Calculated properties

Ga2O3 (amorphous), O atom (bonded to 3 Ga; 3.89 Å from the defect) at an O vacancy holding two H (charge +2; as one H on metal and a hydroxyl; the missing O was bonded to 3 Ga; nearest metals Ga at 1.7 Å, Ga at 2.1 Å, Ga at 2.9 Å, Ga at 3.3 Å and Ga at 3.4 Å) by HSE06 on r2SCAN geometries (remark: such values missed their lab check; a learned potential made the glass) → oxygen-17 quadrupolar coupling C_Q 5.63 MHz
Ga-Zn-O in the amorphous phase (Ga:Zn at. ratio 2:1), O atom (bonded to 3 Ga; 3.38 Å from the defect) at an O vacancy with two H 3.4 and 5.8 Å away (charge +2; as one H on metal and a hydroxyl; the missing O was bonded to 2 Ga and 1 Zn; the metals nearest to the vacant site are Ga at 1.7 Å, Ga at 2.0 Å, Zn at 2.2 Å, Ga at 3.3 Å and Zn at 3.4 Å) by HSE06 on r2SCAN geometries (remark: such values missed their lab check; a learned potential made the glass; includes a lasting rearrangement of the glass) → oxygen-17 quadrupolar coupling C_Q 5.95 MHz
In-Ga-O in the amorphous phase (In:Ga at. ratio 1:2), O atom (of a hydroxyl; neighbours In at 2.18 Å (which has 5 O), In at 2.21 Å (5 O); H at 0.970 Å; 0.97 Å from the defect) at interstitial H (charge -1; as a hydroxyl; nearest metals Ga at 2.3 Å, In at 2.5 Å, In at 2.5 Å, In at 2.8 Å and Ga at 3.1 Å) by DFT (r2SCAN) (remark: such values missed their lab check; a learned potential made the glass; metals trap two of the electrons, and in HSE06 such forms are almost never as stable as charge +1; includes a lasting rearrangement of the glass) → oxygen-17 quadrupolar coupling C_Q 7.20 MHz, asymmetry parameter η of the electric field gradient tensor 0.70
amorphous 3:2:1 indium-gallium-zinc oxide, O atom (bonded to 2 In and 1 Ga at 1.84 to 2.14 Å), defect-free, quenched sample 6 by HSE06 on r2SCAN geometries (remark: such values missed their lab check; a learned potential made the glass) → oxygen-17 quadrupolar coupling C_Q 5.87 MHz
amorphous In2O3, O atom (bonded to 4 In; 3.45 Å from the defect) at an O vacancy with one H 3.3 Å away (charge -1; as H on metal; the missing O was bonded to 3 In; the metals nearest to the vacant site are In at 1.4 Å, In at 1.9 Å, In at 2.3 Å, In at 3.1 Å and In at 3.8 Å) by HSE06 on r2SCAN geometries (remark: such values missed their lab check; a learned potential made the glass; metals trap two of the electrons, and in HSE06 such forms are almost never as stable as charge +1) → oxygen-17 quadrupolar coupling C_Q 3.88 MHz
Ga-Zn-O in the amorphous phase (Ga:Zn at. ratio 1:1), O atom (bonded to 2 Ga and 1 Zn; 2.67 Å from the defect) (the lower in coupling of 2 such) at an O vacancy (charge 0; the missing O was bonded to 3 Ga; nearest metals Ga at 1.6 Å, Ga at 1.7 Å, Ga at 2.4 Å, Zn at 3.0 Å and Zn at 3.4 Å) by LAK on r2SCAN geometries (remark: such values missed their lab check; a learned potential made the glass) → oxygen-17 quadrupolar coupling C_Q 5.61 MHz
amorphous 1:4:1 indium-gallium-zinc oxide, O atom (bonded to 2 In, 1 Ga and 1 Zn at 1.86 to 2.34 Å), defect-free, quenched sample 4 by DFT (r2SCAN) (remark: such values missed their lab check; a learned potential made the glass) → oxygen-17 quadrupolar coupling C_Q -3.14 MHz, asymmetry parameter η of the electric field gradient tensor 0.58
amorphous In-Ga-Zn oxide (In:Ga:Zn = 5:1:6), O atom (bonded to 1 In and 3 Zn at 1.96 to 2.13 Å), defect-free, quenched sample 6 by HSE06 on r2SCAN geometries (remark: such values missed their lab check; a learned potential made the glass) → oxygen-17 quadrupolar coupling C_Q 2.63 MHz
In-Ga-O in the amorphous phase (In:Ga at. ratio 3:1), O atom (bonded to 2 In and 2 Ga; 3.93 Å from the defect) at an O vacancy (charge 0; the missing O was bonded to 4 In; nearest metals In at 1.8 Å, In at 2.0 Å, In at 2.4 Å, In at 2.6 Å and In at 3.3 Å) by HSE06 on r2SCAN geometries (remark: such values missed their lab check; a learned potential made the glass; it may ionize in a larger cell) → oxygen-17 quadrupolar coupling C_Q 3.24 MHz
In-Ga-O in the amorphous phase (In:Ga at. ratio 2:1), O atom (bonded to 3 In and 1 Ga; 3.14 Å from the defect) at two interstitial H from a split H2 (charge 0; as one H on metal and a hydroxyl; the metals nearest to either H are In at 1.8 Å, Ga at 2.6 Å, In at 2.7 Å, In at 2.7 Å and In at 2.8 Å) by HSE06 on r2SCAN geometries (remark: such values missed their lab check; a learned potential made the glass) → oxygen-17 quadrupolar coupling C_Q -2.17 MHz
In-Ga-O in the amorphous phase (In:Ga at. ratio 1:1), O atom (bonded to 1 In and 2 Ga; 3.43 Å from the defect) at an O vacancy (charge +2; the missing O was bonded to 1 In and 2 Ga; nearest metals Ga at 1.7 Å, Ga at 1.8 Å, In at 2.1 Å, Ga at 2.9 Å and Ga at 3.2 Å) by HSE06 on r2SCAN geometries (remark: such values missed their lab check; a learned potential made the glass; includes a lasting rearrangement of the glass) → oxygen-17 quadrupolar coupling C_Q 6.16 MHz
Ga-Zn-O in the amorphous phase (Ga:Zn at. ratio 1:2), O atom (bonded to 2 Ga and 1 Zn at 1.87 to 2.04 Å), defect-free, quenched sample 3 by HSE06 on r2SCAN geometries (remark: such values missed their lab check; a learned potential made the glass) → oxygen-17 quadrupolar coupling C_Q 4.68 MHz
In-Zn-O in the amorphous phase (In:Zn at. ratio 5:1), O atom (bonded to 3 In and 1 Zn; 2.85 Å from the defect) at an O vacancy holding one H (charge +1; as H on metal; the missing O was bonded to 2 In and 1 Zn; nearest metals Zn at 1.9 Å, In at 2.2 Å, In at 2.5 Å, Zn at 3.2 Å and In at 3.2 Å) by LAK on r2SCAN geometries (remark: such values missed their lab check; a learned potential made the glass) → oxygen-17 quadrupolar coupling C_Q 1.40 MHz
amorphous 2:1:2 indium-gallium-zinc oxide, O atom (bonded to 1 In, 1 Ga and 2 Zn at 1.91 to 2.33 Å), defect-free, quenched sample 5 by DFT (r2SCAN) (remark: such values missed their lab check; a learned potential made the glass) → oxygen-17 quadrupolar coupling C_Q 1.88 MHz, asymmetry parameter η of the electric field gradient tensor 0.69
Ga-Zn-O in the amorphous phase (Ga:Zn at. ratio 5:1), O atom (bonded to 3 Ga; 3.27 Å from the defect) at interstitial H (charge -1; as H on metal; nearest metals Zn at 1.7 Å, Ga at 1.7 Å, Ga at 2.6 Å, Ga at 2.6 Å and Ga at 3.3 Å) by LAK on r2SCAN geometries (remark: such values missed their lab check; a learned potential made the glass; usually not the lowest form at this charge) → oxygen-17 quadrupolar coupling C_Q 5.36 MHz
Ga-Zn-O in the amorphous phase (Ga:Zn at. ratio 1:5), O atom (bonded to 4 Zn at 1.93 to 1.96 Å), defect-free, quenched sample 6 by HSE06 on r2SCAN geometries (remark: such values missed their lab check; a learned potential made the glass; the sign means little, as η is near 1) → oxygen-17 quadrupolar coupling C_Q 1.50 MHz